SrS2O6 [R3] by SevenNet-0+D3(BJ) (machine-learned potential) -> lowest optical phonon at the zone centre (negative if imaginary) 80.00 cm⁻¹